DFT results

cubic Hf2SrBaO6 (Fm-3m, No. 225)
functional: PBE
shear modulus (VRH average): 101.8 GPa
E_VRH: 251.6 GPa
c11: 323.3 GPa
c12: 75.95 GPa
c44: 89.40 GPa